DFT results

## hafnon (hafnium silicate), vacancy–H defect pair (V_{Hf}–H_{i}), charge 0, spin 1/2, about C1 symmetry, nucleus: O with 1 Si at 1.70 Å and 1 Hf at 2.40 Å, with the most spin
HSE results
remark: this charge is never the stable one
isotropic part of the ¹⁷O hyperfine tensor: -40.5 MHz
¹⁷O anisotropic HFCC A_aniso (A∥ = A_iso + 2A_aniso): -131 MHz
¹⁷O quadrupole coupling constant: -14.8 MHz
η_EFG: 0.31
integrated spin magnetization in the atom's Voronoi volume: 0.890 electrons
s-orbital spin population in the atom's PAW sphere: 0.012 electrons

## 3C-SiC [F-43m], O on C's site, 3C polytype, charge +1, spin 1/2, about Td symmetry, nucleus: O with 4 Si at 1.99 to 2.02 Å, part of the defect, 1.99 Å from the atom with the most spin
HSE results
remark: the cell is far too small for this state
isotropic part of the ¹⁷O hyperfine tensor: -117 MHz
¹⁷O anisotropic HFCC A_aniso (A∥ = A_iso + 2A_aniso): 0.00 MHz
¹⁷O quadrupole coupling constant: 0.00 MHz
integrated spin magnetization in the atom's Voronoi volume: 0.020 electrons
s-orbital spin population in the atom's PAW sphere: 0.012 electrons
p contribution to the site's PAW-sphere spin magnetisation: -0.004 electrons